monoclinic CaZn2PCl3 (space group Pm, no. 6) was studied in PBEsol, where its theoretical band-gap energy equals 1.76 eV.
Within r2SCAN, HfB (space group Cmcm) is found to have an average DOS within approximately ±0.2 eV of the Fermi level of 0.423 states/eV per atom, an average Fermi velocity of 5.100 10⁵ m/s, a modulus of rigidity (Hill average) of 177.6 GPa, a modulus of elasticity (Hill average) of 414.2 GPa, a Poisson's ratio (Hill) of 0.166 and a longitudinal wave speed c_L in a polycrystal of 6.026 km/s.